DFT results

Task: estimate the RPBE//rev-vdW-DF2 result for the reaction Ru(CH2CHCHCH2)(PhEt)* → Ru(CH2CHCHCH2)* + PhEt* on Ru(10-15) precovered with 5.9 CO per nm² (1.69 nm² cell, PhEt: ethylbenzene) (remark: any barrier to entering the layer is left out; the saddle is mainly another motion than the bond's breaking).
Answer: Ea,app (from the gas-phase reactant) 0.13 eV